First-principles data

Compound  Case  Method  Remark  Result
GaMe3 adsorbed on hydroxylated anatase TiO2(001), with 4.7 terminal OH per nm²  not dissociated, surface concentration 0.78E14 cm-2  r2SCAN+rVV10  the real surface's reconstruction is left out  total Bader charge summed over the adsorbate atoms, net of nuclear charge -0.01 e; adsorption-induced vacuum level shift 0.05 eV
cyclic adsorbate cyclo[C(CHCH)CHCHCHCHCH] on a Ru(10-11) slab  -  rev-vdW-DF2  -  q_Bader(ads) -0.80 e; adsorbate-induced work function change, one adsorbate per 0.93 nm² -0.98 eV; highest harmonic vibrational frequency of the adsorbate 3085 cm⁻¹
BH3 on the 2×1 Si(100) surface, each dimer half OH- and half H-terminated, with the OH ends all on one side of the row  not dissociated, surface concentration 0.85E14 cm-2  r2SCAN+rVV10  -  total Bader charge summed over the adsorbate atoms, net of nuclear charge -0.02 e; adsorption-induced vacuum level shift 0.54 eV
AlMe2(OiPr) adsorbed on hydroxylated monoclinic ZrO2(-111), with 4.5 bridging OH per nm²  not dissociated, surface concentration 0.75E14 cm-2  r2SCAN+rVV10  a bond of the surface opens  total Bader charge summed over the adsorbate atoms, net of nuclear charge 0.09 e; adsorption-induced vacuum level shift 0.19 eV
hexafluorobutadiene adsorbed on a free sheet of graphene  not dissociated, surface concentration 0.77E14 cm-2  r2SCAN+rVV10  -  total Bader charge summed over the adsorbate atoms, net of nuclear charge -0.03 e; work function change upon adsorption 0.01 eV
NH adsorbed on Mo(111)  -  rev-vdW-DF2  -  q_Bader(ads) -0.98 e; adsorbate-induced work function change, one adsorbate per 1.2 nm² -0.16 eV; highest harmonic vibrational frequency of the adsorbate 3335 cm⁻¹
MoF adsorbed on Mo/Si-terminated tetragonal MoSi2(110)  -  rev-vdW-DF2  -  q_Bader(ads) -0.06 e; adsorbate-induced work function change, one adsorbate per 1.25 nm² 0.58 eV; highest harmonic vibrational frequency of the adsorbate 608 cm⁻¹
CHCN* on W(110)  -  rev-vdW-DF2  -  q_Bader(ads) -1.91 e; adsorbate-induced work function change, one adsorbate per 1.14 nm² -0.17 eV; highest harmonic vibrational frequency of the adsorbate 2997 cm⁻¹
octafluorocyclobutane adsorbed on Ir(111), with a quarter layer of O in fcc hollows (2×2)  not dissociated, surface concentration 0.98E14 cm-2  r2SCAN+rVV10  -  total Bader charge summed over the adsorbate atoms, net of nuclear charge -0.04 e; work function change upon adsorption -0.06 eV
CH3C(C)CH3 adsorbed on Mo/N-terminated β-Mo2N(001)  -  rev-vdW-DF2  -  q_Bader(ads) -1.03 e; adsorbate-induced work function change, one adsorbate per 1.08 nm² -0.16 eV; highest harmonic vibrational frequency of the adsorbate 2970 cm⁻¹
Rh(C2H4)(acac) adsorbed on Rh(111)  acac: acetylacetonate  rev-vdW-DF2  -  q_Bader(ads) -0.21 e; adsorbate-induced work function change, one adsorbate per 1.57 nm² -0.88 eV; highest harmonic vibrational frequency of the adsorbate 3032 cm⁻¹
Ru(PF3)3 adsorbed on the Al-terminated RuAl(100) surface  -  rev-vdW-DF2  some starts fell apart, so it may be short-lived  q_Bader(ads) -1.89 e; adsorbate-induced work function change, one adsorbate per 1.61 nm² 1.15 eV; highest harmonic vibrational frequency of the adsorbate 844 cm⁻¹
IrHF5 adsorbed on Al/Ir-terminated IrAl(110)  -  rev-vdW-DF2  some starts fell apart, so it may be short-lived  q_Bader(ads) -2.43 e; adsorbate-induced work function change, one adsorbate per 1.02 nm² 1.42 eV; highest harmonic vibrational frequency of the adsorbate 1977 cm⁻¹
EtCOOH adsorbed on fluorinated monoclinic HfO2(-111), with 18.3 F per nm²  not dissociated, surface concentration 0.76E14 cm-2  r2SCAN+rVV10  the surface is metastable, as it has a lower form; a bond of the surface opens  total Bader charge summed over the adsorbate atoms, net of nuclear charge 0.10 e; adsorption-induced vacuum level shift -0.76 eV
BO adsorbed on the Si-terminated TaSi2(10-12) surface  -  rev-vdW-DF2  -  q_Bader(ads) -1.23 e; adsorbate-induced work function change, one adsorbate per 1.53 nm² -0.08 eV; highest harmonic vibrational frequency of the adsorbate 1140 cm⁻¹
SF6 on O-terminated TiN(111), with a full O layer occupying the next N layer's sites  not dissociated, surface concentration 1.08E14 cm-2  r2SCAN+rVV10  an idealized termination; at best metastable, as a reacted form is lower in r2SCAN+rVV10  total Bader charge summed over the adsorbate atoms, net of nuclear charge -0.01 e; work function change upon adsorption -0.04 eV